Calculated properties

Q: What does PET-OMat-S (machine-learned potential) give for neutral V(Pt) (next to 4 Fe, 6 Ni and 2 Pt) in Fe2Pt3Ni3 (F222) (32-atom supercell, referenced to the pure elements)?
A: The defect formation energy is 2.10 eV.

Task: estimate the PBEsol result for neutral V(N) (site 8 of 8) in YSc5Ga2N8 (Cm) (48-atom supercell, referenced to the pure elements).
Answer: defect formation energy 3.74 eV

Q: What does PET-OMat-S (machine-learned potential) give for neutral Vac(S) in V2SiN2S2 (P-6m2) (28-atom supercell, referenced to the pure elements)?
A: The defect formation energy is 2.06 eV.

Task: estimate the HSE06 result for neutral V(Te) (site 4 of 5) in ordered Cd0.4Zn0.6Te (Cm) (30-atom supercell, referenced to the pure elements).
Answer: defect formation energy 3.13 eV

Q: What does PBEsol give for neutral Al(As) (site 6 of 6) in GaAl2As3 (Pm) (24-atom supercell, referenced to the pure elements) (remark: doubtful)?
A: The defect formation energy is 3.07 eV.

Task: estimate the MACE-MPA-0 (machine-learned potential) result for neutral Ti(Mo) in Ti3MoSi4 (Cmc21) (32-atom supercell, referenced to the pure elements).
Answer: defect formation energy -0.97 eV

Task: estimate the PBEsol result for neutral V(O) (site 2 of 14) in alpha-yttrium disilicate (44-atom supercell, referenced to the pure elements).
Answer: defect formation energy 5.51 eV

Task: estimate the PBEsol+D3(BJ) result for neutral V(La) in BaLaAgS3 (P21/m) (24-atom supercell, referenced to the pure elements) (remark: doubtful: it includes the strain energy of another functional's geometry).
Answer: defect formation energy 8.83 eV

Task: estimate the r2SCAN result for neutral V(O) (site 1 of 6) in In2CrMnO6 (P1) (30-atom supercell, referenced to the pure elements).
Answer: defect formation energy 4.47 eV

Q: What does mBEEF give for a neutral N interstitial in ZrTiV2Si8 (P1) (36-atom cell, from the pure elements) (remark: doubtful: it includes the strain energy of another functional's geometry)?
A: The defect formation energy is 0.20 eV.

Task: estimate the AM05 result for neutral V(Zn) (next to 1 Co, 1 Mg and 12 Zn) in MgCoZn11 (P-1) (26-atom supercell, referenced to the pure elements) (remark: doubtful: it includes the strain energy of another functional's geometry).
Answer: defect formation energy 0.72 eV

Q: What does r²SCAN+rVV10 give for a neutral Sb-on-Se antisite (site 1 of 4) in Sb6S2Se4Te3 (P1) (30-atom cell, from the pure elements) (remark: doubtful: it includes the strain energy of another functional's geometry)?
A: The defect formation energy is 0.80 eV.